DFT results

Calculations on the etch step (*O)SiF3 + CF2(g) → SiF3-CF2-*O (CF2 inserting into the Si-O back bond; once the site has reacted with 2 HF) on amorphous SiO2 with a surface F coverage of 4.1 nm⁻² (r(Si–F) 1.56, 1.57 and 1.57 Å, r(Si–O) 1.60 Å in the initial state, scission of the 1.60 Å bond, 1.45 nm² cell) with RPBE//r2SCAN+rVV10 (remark: r2SCAN+rVV10 missed its lab check on barriers; one patch of a glass that a learned potential made; one site of one small amorphous model; the surface is metastable, as it has a lower form) yield an activation barrier (from the adsorbed state) of 1.46 eV, a transition-state energy (relative to the separated reactants) of 1.60 eV, a reverse barrier of 1.18 eV and an overall barrier (largest rise from any state to a later one) of 1.60 eV.
Calculations on the reaction C3H8(g) → CH(CH3)2* + H* (dissociative adsorption; CH(CH3)2 goes to the In adatom and H to the In rest atom) at an adatom and the nearest rest atom (bare In and bare In) on InN(0001)-(2×2)-In_ad, clean surface (1.30 nm² supercell) with rev-vdW-DF2//r2SCAN+rVV10 (remark: r2SCAN+rVV10 missed its lab check on barriers; its electronic state is in doubt; the path was followed in a higher electronic state; the surface has already gained unpaired spins) yield an activation barrier (from the adsorbed state) of 1.71 eV and an overall barrier (largest rise from any state to a later one) of 1.71 eV.
Calculations on the reaction SiH4(g) → SiH3* + H* (dissociative adsorption; SiH3 goes to the Sb atom and H to the In atom) at two bonded surface atoms (bare In and bare Sb) on InSb(110) surface without adsorbates (1.80 nm² supercell) with rev-vdW-DF2//r2SCAN+rVV10 (remark: r2SCAN+rVV10 missed its lab check on barriers) yield an activation barrier (from the adsorbed state) of 1.32 eV, a transition-state energy (relative to the separated reactants) of 1.06 eV, a reverse barrier of 0.32 eV and an overall barrier (largest rise from any state to a later one) of 1.32 eV.
With HSE06-D3(BJ)//r2SCAN+rVV10 with a ωB97M-V cluster correction, we obtain for the etch step (*C)2(*CH)CH + HF(g) + HF(g) → (*C)2(*CH)CF + HF(g) + H2(g) (HF replacing H, with a second HF as the proton's relay) on dimer-reconstructed diamond(100)-(2×1) capped with one H per dimer atom (cell area 1.01 nm²) (remark: r2SCAN+rVV10 missed its lab check on barriers; the saddle may be that of another motion) an activation barrier (from the adsorbed state) of 3.40 eV, a transition-state energy (relative to the separated reactants) of 2.94 eV and a reverse barrier (from the adsorbed products) of 2.59 eV.